DFT-r2SCAN gives In3ZrS6 in P21/m a number of electrons in occupied 5s states per In atom of 1.0, an occupied In 5s band centre relative to EF of -5.97 eV, a number of electrons in occupied 5p states per In atom of 1.5, a number of electrons in occupied 4d states per Zr atom of 2.6, a number of electrons in occupied 3p states per S atom of 4.6 and an occupied S 3p band centre relative to EF of -2.43 eV. DFT-r2SCAN gives Sc2Pt3AuSi4 in P-4m2 a number of electrons in occupied 3p states per Si atom of 3.0 and an occupied Si 3p band centre relative to EF of -4.49 eV.